Computed values

transition-state theory with Eckart tunneling on ωB97M-V//ωB97X-D3(BJ) predicts that the gas-phase protolysis GeH2Cl2 + H2 → GeH3Cl + HCl (remark: this method missed its lab check on rates) has a log10 of the rate constant in cm³ molecule⁻¹ s⁻¹ (100 °C, high-pressure limit) of -40.8, a log10 of the rate constant in cm³ molecule⁻¹ s⁻¹ (200 °C, high-pressure limit) of -34.7, a log10 of the rate constant in cm³ molecule⁻¹ s⁻¹ (300 °C, high-pressure limit) of -30.6 and a log10 of the rate constant in cm³ molecule⁻¹ s⁻¹ (400 °C, high-pressure limit) of -27.8.

transition-state theory with Eckart tunneling on r2SCAN-D4//ωB97X-D3(BJ) gives the ligand redistribution GeCl(CH₃)₃(g) + Al(CH₃)₃(g) → Ge(CH₃)₄(g) + Al(CH₃)₂Cl(g) (remark: not checked against measurements) a log10 of the rate constant in cm³ molecule⁻¹ s⁻¹ (100 °C, high-pressure limit) of -23.8, a log10 of the rate constant in cm³ molecule⁻¹ s⁻¹ (200 °C, high-pressure limit) of -22.0, a log10 of the rate constant in cm³ molecule⁻¹ s⁻¹ (300 °C, high-pressure limit) of -20.7 and a log10 of the rate constant in cm³ molecule⁻¹ s⁻¹ (400 °C, high-pressure limit) of -19.8.

transition-state theory with Eckart tunneling on ωB97M-V//ωB97X-D3(BJ) gives the gas-phase abstraction Sc(Me-amd)Cp2 + H → Sc(CH3NC(CH2)NCH3)Cp2 + H2 (Me-amd: N,N'-dimethylacetamidinate) (remark: not checked against measurements) a log10 of the rate constant in cm³ molecule⁻¹ s⁻¹ (100 °C, high-pressure limit) of -15.6, a log10 of the rate constant in cm³ molecule⁻¹ s⁻¹ (200 °C, high-pressure limit) of -14.7, a log10 of the rate constant in cm³ molecule⁻¹ s⁻¹ (300 °C, high-pressure limit) of -14.1 and a log10 of the rate constant in cm³ molecule⁻¹ s⁻¹ (400 °C, high-pressure limit) of -13.6.

transition-state theory with Eckart tunneling on r2SCAN-D4//ωB97X-D3(BJ) predicts that the ligand redistribution RuCl₄(g) + SiH₂Cl₂(g) → RuHCl₃(g) + SiHCl₃(g) (remark: not checked against measurements; a ground state's spin is unsure) has a log10 of the rate constant in cm³ molecule⁻¹ s⁻¹ (100 °C, high-pressure limit) of -23.8, a log10 of the rate constant in cm³ molecule⁻¹ s⁻¹ (200 °C, high-pressure limit) of -22.0, a log10 of the rate constant in cm³ molecule⁻¹ s⁻¹ (300 °C, high-pressure limit) of -20.8 and a log10 of the rate constant in cm³ molecule⁻¹ s⁻¹ (400 °C, high-pressure limit) of -19.9.

transition-state theory with Eckart tunneling on PBE0-D3(BJ)//ωB97X-D3(BJ) gives the ligand redistribution WH₃Cl₃(g) + SiH₄(g) → WH₄Cl₂(g) + SiH₃Cl(g) (remark: not checked against measurements) a log10 of the rate constant in cm³ molecule⁻¹ s⁻¹ (100 °C, high-pressure limit) of -21.6, a log10 of the rate constant in cm³ molecule⁻¹ s⁻¹ (200 °C, high-pressure limit) of -19.8, a log10 of the rate constant in cm³ molecule⁻¹ s⁻¹ (300 °C, high-pressure limit) of -18.6 and a log10 of the rate constant in cm³ molecule⁻¹ s⁻¹ (400 °C, high-pressure limit) of -17.8.

transition-state theory with Eckart tunneling on r2SCAN-D4//ωB97X-D3(BJ) gives the gas-phase reaction MoCl5 + SiH3OH → Mo(OSiH3)Cl4 + HCl (second reactant: a molecular model of a lone silanol, in its smallest model; surface modeled: silica) (remark: not checked against measurements) a log10 of the rate constant in cm³ molecule⁻¹ s⁻¹ (100 °C, high-pressure limit) of -15.3, a log10 of the rate constant in cm³ molecule⁻¹ s⁻¹ (200 °C, high-pressure limit) of -15.2, a log10 of the rate constant in cm³ molecule⁻¹ s⁻¹ (300 °C, high-pressure limit) of -15.1 and a log10 of the rate constant in cm³ molecule⁻¹ s⁻¹ (400 °C, high-pressure limit) of -15.0.

transition-state theory with Eckart tunneling on PBE0-D3(BJ)//ωB97X-D3(BJ) predicts that the gas-phase reaction In(CH₃)₂(NH₂) + NH₃ → In(CH₃)(NH₂)₂ + CH₄ (remark: the same calculation in ωB97M-V missed its lab check on rates) has a log10 of the rate constant in cm³ molecule⁻¹ s⁻¹ (100 °C, high-pressure limit) of -24.5, a log10 of the rate constant in cm³ molecule⁻¹ s⁻¹ (200 °C, high-pressure limit) of -22.4, a log10 of the rate constant in cm³ molecule⁻¹ s⁻¹ (300 °C, high-pressure limit) of -20.9 and a log10 of the rate constant in cm³ molecule⁻¹ s⁻¹ (400 °C, high-pressure limit) of -19.7.

transition-state theory with Eckart tunneling on PW6B95-D3(BJ)//ωB97X-D3(BJ) predicts that the gas-phase abstraction W((CH3)3CN)2(N(CH3)2)2 + H → W((CH3)3CN)2(CH3NCH2)(N(CH3)2) + H2 (remark: not checked against measurements) has a log10 of the rate constant in cm³ molecule⁻¹ s⁻¹ (100 °C, high-pressure limit) of -11.1, a log10 of the rate constant in cm³ molecule⁻¹ s⁻¹ (200 °C, high-pressure limit) of -11.0, a log10 of the rate constant in cm³ molecule⁻¹ s⁻¹ (300 °C, high-pressure limit) of -10.8 and a log10 of the rate constant in cm³ molecule⁻¹ s⁻¹ (400 °C, high-pressure limit) of -10.7.

transition-state theory with Eckart tunneling on PBE0-D3(BJ)//ωB97X-D3(BJ) gives the gas-phase reaction Ti(NH₂)Cl₃ + NH₃ → Ti(NH₂)₂Cl₂ + HCl (remark: the same calculation in ωB97M-V missed its lab check on rates) a log10 of the rate constant in cm³ molecule⁻¹ s⁻¹ (100 °C, high-pressure limit) of -21.6, a log10 of the rate constant in cm³ molecule⁻¹ s⁻¹ (200 °C, high-pressure limit) of -20.0, a log10 of the rate constant in cm³ molecule⁻¹ s⁻¹ (300 °C, high-pressure limit) of -18.9 and a log10 of the rate constant in cm³ molecule⁻¹ s⁻¹ (400 °C, high-pressure limit) of -18.1.

transition-state theory with Eckart tunneling on CCSD(T)//ωB97X-D3(BJ) predicts that the gas-phase protolysis Si(CH3)3(OCH3) + CH3OH → Si(CH3)2(OCH3)2 + CH4 (remark: the same calculation in ωB97M-V missed its lab check on rates) has a log10 of the rate constant in cm³ molecule⁻¹ s⁻¹ (100 °C, high-pressure limit) of -38.5, a log10 of the rate constant in cm³ molecule⁻¹ s⁻¹ (200 °C, high-pressure limit) of -33.6, a log10 of the rate constant in cm³ molecule⁻¹ s⁻¹ (300 °C, high-pressure limit) of -30.3 and a log10 of the rate constant in cm³ molecule⁻¹ s⁻¹ (400 °C, high-pressure limit) of -28.0.

transition-state theory with Eckart tunneling on r2SCAN-D4//ωB97X-D3(BJ) gives the gas-phase reaction of NiCl₂ with SiHCl₃ giving the oxidative-addition product NiH(SiCl₃)Cl₂ (remark: the same calculation in ωB97M-V missed its lab check on rates; in ωB97M-V at 300 °C it's limited by the product's own Gibbs energy, so only an upper bound; a species has a lower, rearranged form; a species has a lower isomer; part of the path wasn't followed, so the barrier may be higher; needs a change of spin, so may be far slower; a far lower saddle may exist; may be far slower at low pressure; a species is a high-lying quintet, not what would really form) a log10 of the rate constant in cm³ molecule⁻¹ s⁻¹ (100 °C, triplet path, high-pressure limit) of -49.6, a log10 of the rate constant in cm³ molecule⁻¹ s⁻¹ (200 °C, triplet path, high-pressure limit) of -41.6, a log10 of the rate constant in cm³ molecule⁻¹ s⁻¹ (300 °C, triplet path, high-pressure limit) of -36.4 and a log10 of the rate constant in cm³ molecule⁻¹ s⁻¹ (400 °C, triplet path, high-pressure limit) of -32.7.

transition-state theory with Eckart tunneling on PW6B95-D3(BJ)//ωB97X-D3(BJ) predicts that the homogeneous gas-phase silylation step NbCl₅ + Si₂Cl₆ → Nb(SiCl₃)Cl₄ + SiCl₄ (remark: not checked against measurements) has a log10 of the rate constant in cm³ molecule⁻¹ s⁻¹ (100 °C, high-pressure limit) of -37.0, a log10 of the rate constant in cm³ molecule⁻¹ s⁻¹ (200 °C, high-pressure limit) of -32.5, a log10 of the rate constant in cm³ molecule⁻¹ s⁻¹ (300 °C, high-pressure limit) of -29.5 and a log10 of the rate constant in cm³ molecule⁻¹ s⁻¹ (400 °C, high-pressure limit) of -27.4.

transition-state theory with Eckart tunneling on PW6B95-D3(BJ)//ωB97X-D3(BJ) predicts that the gas-phase silylation Co(tmeda)Cl2 + SiHCl3 → Co(SiCl3)(tmeda)Cl + HCl (tmeda: tetramethylethylenediamine) (remark: not checked against measurements) has a log10 of the rate constant in cm³ molecule⁻¹ s⁻¹ (100 °C, high-pressure limit) of -35.7, a log10 of the rate constant in cm³ molecule⁻¹ s⁻¹ (200 °C, high-pressure limit) of -31.4, a log10 of the rate constant in cm³ molecule⁻¹ s⁻¹ (300 °C, high-pressure limit) of -28.6 and a log10 of the rate constant in cm³ molecule⁻¹ s⁻¹ (400 °C, high-pressure limit) of -26.6.

transition-state theory with Eckart tunneling on PBE0-D3(BJ)//ωB97X-D3(BJ) gives the gas-phase reaction of Ta(N(CH₃)₂)5 with N₂H₄ to form Ta(N(CH₃)₂)4(NH₂NH) and HN(CH₃)₂ (remark: the same calculation in ωB97M-V missed its lab check on rates) a log10 of the rate constant in cm³ molecule⁻¹ s⁻¹ (100 °C, high-pressure limit) of -18.5, a log10 of the rate constant in cm³ molecule⁻¹ s⁻¹ (200 °C, high-pressure limit) of -17.9, a log10 of the rate constant in cm³ molecule⁻¹ s⁻¹ (300 °C, high-pressure limit) of -17.4 and a log10 of the rate constant in cm³ molecule⁻¹ s⁻¹ (400 °C, high-pressure limit) of -17.1.

transition-state theory with Eckart tunneling on r2SCAN-D4//ωB97X-D3(BJ) predicts that the gas-phase protolysis Ir(CH2CHCHCH2)Cp + HCl → Ir(CH2CHCHCH2)Cl + CpH (remark: the same calculation in ωB97M-V missed its lab check on rates) has a log10 of the rate constant in cm³ molecule⁻¹ s⁻¹ (100 °C, high-pressure limit) of -25.5, a log10 of the rate constant in cm³ molecule⁻¹ s⁻¹ (200 °C, high-pressure limit) of -22.8, a log10 of the rate constant in cm³ molecule⁻¹ s⁻¹ (300 °C, high-pressure limit) of -21.0 and a log10 of the rate constant in cm³ molecule⁻¹ s⁻¹ (400 °C, high-pressure limit) of -19.7.

transition-state theory with Eckart tunneling on ωB97M-V//ωB97X-D3(BJ) predicts that the gas-phase reaction MoI₄ + N₂H₄ → Mo(NH₂NH)I₃ + HI (remark: this method missed its lab check on rates) has a log10 of the rate constant in cm³ molecule⁻¹ s⁻¹ (100 °C, high-pressure limit) of -12.8, a log10 of the rate constant in cm³ molecule⁻¹ s⁻¹ (200 °C, high-pressure limit) of -13.0, a log10 of the rate constant in cm³ molecule⁻¹ s⁻¹ (300 °C, high-pressure limit) of -13.1 and a log10 of the rate constant in cm³ molecule⁻¹ s⁻¹ (400 °C, high-pressure limit) of -13.1.